DFT results

At the rVV10+SOC level, TiZrTaS6 (P3m1) shows a density of electronic states g(E) within roughly 0.2 eV on either side of the Fermi level of 0.371 states/eV per atom.

According to DFT (PBEsol), Cs2ZrBr5I (I4mm) has a reciprocal of the direction-averaged inverse hole effective mass of 0.829 m0, a Hill-averaged shear modulus GH of 5.92 GPa, a VRH Young's modulus of 15.00 GPa, an elastic tensor component C11 of 19.38 GPa and an elastic tensor component C12 of 4.91 GPa.

According to optPBE-vdW, Zr2RhZn (Fm-3m) has a density of electronic states g(E) within roughly 0.2 eV on either side of the Fermi level of 1.014 states/eV per atom and an average Fermi velocity of 3.235 10⁵ m/s.

At the DFT (PBEsol) level, La2AgIn3 (P3m1) (at 3 GPa) shows a density of electronic states g(E) within roughly 0.2 eV on either side of the Fermi level of 0.368 states/eV per atom.

At the DFT (PBEsol) level, Ti2MoAl (Fm-3m) shows a λep of 0.429 and an electron MFP at 300 K of 3.555 nm.

At the r2SCAN meta-GGA level, Be3CdZn2S6 (P3m1) shows a cell volume per atom of 18 A^3/atom.

According to DFT (PBEsol), CrO (P42/mmc) (remark: not the ground state) has a density of electronic states g(E) within roughly 0.2 eV on either side of the Fermi level of 0.596 states/eV per atom, an average Fermi velocity of 2.762 10⁵ m/s, a spin polarization P close to the Fermi level of 42.54 % and a max. atomic spin moment ms of 2.885 μ_B.

At the G0W0+BSE level, BaSrGa4O8 (P-31m) shows a refractive index at λ = 589 nm from the Bethe–Salpeter equation of 1.875.

At the HISS level, InGa5B2Sb8 (R3m) (under uniaxial strain of -1% in the [11-20] direction) shows a calculated band-gap energy of 0.0 eV.

According to DFT (PBEsol), CaMgAgGa (F-43m) has a K0 of 52 GPa.

At the DFT (PBEsol) level, BaPbLu4O8 (Amm2) shows a reciprocal of the direction-averaged inverse hole effective mass of 2.095 m0, a Hill-averaged shear modulus GH of 43.74 GPa, a VRH Young's modulus of 117.8 GPa, a highest Γ-point phonon frequency of the simulation cell of 574.5 cm-1, a polycrystalline Poisson's ratio ν (Hill average) of 0.347 and a speed of sound (longitudinal, polycrystalline) of 4.410 km s⁻¹.

At the r2SCAN meta-GGA level, C14 ZrAl2 shows a cell volume per atom of 18 A^3/atom.

According to r2SCAN meta-GGA, SrMgSbH (P3m1) has an electron effective mass of 0.29 m0.

At the r2SCAN meta-GGA level, Zn3Al (C2/m) (under biaxial strain of +2% in the (010) plane) (remark: doubtful: the k-mesh, or the interpolation on it, may be too coarse) shows a strain-induced change in total energy of 4.697 meV per atom and a mean in-plane stress σ∥ (positive = tensile) of 1.774 GPa.

According to PET-OMat-S+D3(BJ) (machine-learned potential), AgHg2AlS4 (I-42m) has a cell volume per atom of 23 A^3/atom.

At the r2SCAN meta-GGA level, LuGdO4 (Cm) shows a magnetization M of 1.2 Bohr magnetons per atom.